Calculated properties

Within r2SCAN+rVV10, the reaction SiCl4(g) → SiCl3* + Cl* (dissociative adsorption) at the two atoms of one dimer (bare Ge and bare Ge) on H-terminated Ge(001)-(2×1) except at the reaction site (2.56 nm² supercell) is found to have a ZPE correction to the activation barrier, relative to the adsorbed state of -0.01 eV, a ZPE correction to the apparent activation barrier, measured from the separated reactants of 0.00 eV, a ZPE contribution to the adsorption energy of the precursor state before reaction of 0.01 eV and a ΔZPE of reaction (separated reactants → product) of 0.02 eV.
Within HISS + one-dimensional multiphonon theory with HSE06 coupling, Be on Si's site in 4H-SiC in P63mc (on the hexagonal site of Si, net spin 2 μB at charge 0 and 1 μB at charge -1) (remark: the spin is unsure; the carrier changes its orbital on the way; from an extrapolated curve; near or past the s-wave limit, so it only shows fast capture; such values missed their lab check badly, and real capture can be far faster) is found to have a direct multiphonon hole capture cross-section at 300 K, charge state -1 of 1.9e-12 cm².
The reaction H(g) → H(surface) on tungsten (110) surface, bare before adsorption, with 14.2 × 10¹⁴ H atoms/cm² adsorbed (0.85 nm² supercell) was studied in r2SCAN+rVV10 (remark: this method missed its lab check), where its average reaction energy from zero to this coverage equals -3.16 eV.
the reaction AlH(CH3)2Cl* + ScCl2* → Al(CH3)2Cl* + ScHCl2* on Al/Sc-terminated Al3Sc(111) was studied in rev-vdW-DF2 (remark: the barrier may be too low, as DFT didn't follow the whole path), where its transition-state Al–H bond length for the bond being broken equals 2.11 angstrom, its forming H-Sc bond distance at the TS equals 2.26 angstrom, its ν‡ (magnitude of the imaginary frequency, fixed slab) equals 85 cm⁻¹, its total net Bader charge of the adsorbed species in the TS geometry equals -0.95 e and its ZPE correction to the forward barrier equals -0.04 eV.
a Si dangling bond (backed by two Si and one Ge) with added F near the interface of SiO2 on Si0.75Ge0.25(110) strained to Si (Si0.75Ge0.25 side of interface 2, d = 0.9 Å) was studied in HISS (remark: one site in one model; the site was built around H, so may be tight; a lower structure may be missing; not checked against measurements), where its passivation reaction energy Er (products minus reactants) using F2 molecules as the reference, with the Fermi level halfway between the Si0.75Ge0.25 band edges equals -4.78 eV and its passivation reaction energy (negative if exothermic) from HF, releasing 1/2 H2 (Fermi level at mid-gap of Si0.75Ge0.25) equals -1.74 eV.
The v_B defect in BN in F-43m, #216 (charge 0, spin 3/2, about Td symmetry, nucleus: B with 4 N at 1.52 to 1.58 Å, 1.52 Å from the atom with the most spin, mean of 12 alike) was studied in HSE06 (remark: the sign means little, as η is near 1), where its CQ(¹¹B) equals -0.31 MHz and its asymmetry parameter of the electric-field-gradient (EFG) tensor equals 0.95.
an isolated neutral Fe–Ni atom pair (lowest-energy electronic solution found, vs. two non-interacting atoms) was studied in scalar-relativistic CCSD(T) (remark: not checked against measurements), where its interatomic potential energy U(r) at r = 0.7 Å equals 326.6 eV, its interatomic potential energy U(r) at r = 0.8 Å equals 189.5 eV, its interatomic potential energy U(r) at r = 0.9 Å equals 112.3 eV, its interatomic potential energy U(r) at r = 1 Å equals 67.22 eV, its interatomic potential energy U(r) at r = 1.1 Å equals 40.22 eV and its interatomic potential energy U(r) at r = 1.2 Å equals 24.27 eV.
the splitting of surface-bound CH3CH2OH into surface-bound CH3CH2O and H on the ruthenium (0001) surface already carrying 1.9 ethylcyclopentadienyl ligands per square nanometer (supercell area of 1.59 nm²) was studied in RPBE//rev-vdW-DF2 (remark: it binds differently on the clean surface; the clean surface's cell may differ in width), where its ETS(covered) − ETS(clean), both relative to the gas phase equals 0.20 eV.
Within a collision-limit estimate on ωB97M-V//PBE0-D3(BJ), the gas-phase reaction TiCpI3 → TiCpI2 + I (remark: not checked against measurements; unsure, as CCSD(T) disagrees) is found to have a log10 of the upper-bound first-order rate constant (s⁻¹) in the high-pressure limit at 200 °C of -0.8, a log10 of the upper-bound first-order rate constant (s⁻¹) in the high-pressure limit at 300 °C of 2.5 and a log10 of the upper-bound first-order rate constant (s⁻¹) in the high-pressure limit at 400 °C of 4.8.
Within r2SCAN+rVV10, SiH2Cl2(ads) on surface-fluorinated monoclinic-phase ZrO2(-111) with 18.0 F per 100 Å² (associative (non-dissociative) adsorption at 0.75 nm⁻²) (remark: the surface is metastable, as it has a lower form) is found to have a Bader charge on the adsorbate (net, positive for electron loss) of 0.04 e and a vacuum energy level shift on adsorption of -0.36 eV.
An O atom (bonded to 1 In and 4 Zn; 2.63 Å from the defect) at interstitial H (charge -1; as H on metal; nearest metals Zn at 1.6 Å, Zn at 1.7 Å, Zn at 2.7 Å, Zn at 2.8 Å and In at 2.8 Å) in amorphous In-Zn oxide (In:Zn = 1:5) was studied in HSE06 on r2SCAN geometries (remark: such values missed their lab check; a learned potential made the glass; usually not the lowest form at this charge), where its ¹⁷O quadrupole coupling C_Q (eQV_zz/h) equals -1.91 MHz.
[Zr(C4H3O6)(OH)(H2O)3](aq) (pentagonal bipyramidal, singlet, ligand bound by 1 alcohol O and 2 carboxyl O, protonated at alcohol O; ligand, in any protonation state: L-tartrate) was studied in ωB97M-V/SMD//B3LYP-D4 with no outer waters, where its highest occupied MO energy equals -9.599 eV, its LUMO eigenvalue (state may have diffuse character) equals 0.563 eV, its solvation energy ΔE_solv in implicit solvent equals -274.3 kJ mol⁻¹ and its net dipole moment equals 24.17 D.